Calculated properties

Within PBE, Ni₃PtFe₄ in Cmmm (uniaxially strained by +2% along [010], zero transverse strain) is found to have a density of electronic states g(E) within roughly 0.2 eV on either side of the Fermi level of 0.639 states/eV per atom, an electron spin polarization in an energy window around EF of -47.41 %, a largest single-site spin moment (m_max) of 2.745 μ_B, an elastic strain energy of 4.327 meV/atom and a uniaxial stress (tension positive) of 5.593 GPa.